Calculated properties

Task: estimate the DFT (r2SCAN) result for rhombohedral Cr₄S₃Se₃ (R3, rhombohedral) (+1.6% axial strain along [0001] at fixed cross-section).
Answer: net magnetization 0.0 μB/atom

Task: estimate the HSEsol result for triclinic La₂FeSiO₆ (P1̄, triclinic) (remark: not the ground state).
Answer: net magnetization 0.4 μB/atom

Task: estimate the PBEsol+U result for NaY2FeO6 (R-3).
Answer: net magnetization 0.3 μB/atom

Q: What does DFT (PBE) give for orthorhombic YNi₂CAs (Cmcm, orthorhombic)?
A: The net magnetization is 0.0 μB/atom.

Q: What does DFT-LDA give for CrSe2 (P-3m1)?
A: The net magnetization is 0.7 μB/atom.

Q: What does HSEsol give for rhombohedral Bi₂FeAlO₆ (R3, rhombohedral) (uniaxially strained by -1.5% along [0001]) (remark: not the ground state)?
A: The net magnetization is 0.5 μB/atom.

Q: What does PBE+U give for trigonal Li₂Cr₆AgO₁₂ (P3̄, trigonal)?
A: The net magnetization is 0.7 μB/atom.

Task: estimate the DFT (PBE) result for orthorhombic MnFe₂Pd₄Ni₅ (Pmm2, orthorhombic) (+1% equibiaxial strain in (001)).
Answer: net magnetization 1.2 μB/atom

Q: What does DFT (PBE) give for B2 CoFe?
A: The net magnetization is 2.3 μB/atom.
In experiments on it, the saturation moment per atom is 2.4 μB (nearly complete atomic order).

Q: What does DFT (r2SCAN) give for Li4Cr5O12 (P-3)?
A: The net magnetization is 0.5 μB/atom.

Task: estimate the WC result for MnFe2Ni9 (P-3m1) (+1.5% biaxial strain in the (0001) plane, other dimensions held).
Answer: net magnetization 1.2 μB/atom

Q: What does DFT (r2SCAN) give for monoclinic V₇FeAg₄O₁₆ (Pm, monoclinic)?
A: The net magnetization is 0.5 μB/atom.

Task: estimate the r2SCAN+rVV10 result for orthorhombic MnFeCoNi (Pmm2, orthorhombic).
Answer: net magnetization 2.1 μB/atom
When MnFeCoNi (fcc, Fm-3m) is measured, the saturation moment per atom is 0.19 μB (as-cast, not at 0 K).

Task: estimate the DFT-LDA result for cubic Ti₃InN₄ (Pm3̄m, cubic) (lattice fixed to that of Zr₃InN₄).
Answer: net magnetization 0.0 μB/atom

Task: estimate the DFT (PBE) result for corundum-type V₂O₃.
Answer: net magnetization 0.0 μB/atom

Task: estimate the revPBE result for cubic MgV₄O₈ (F4̄3m, cubic).
Answer: net magnetization 0.4 μB/atom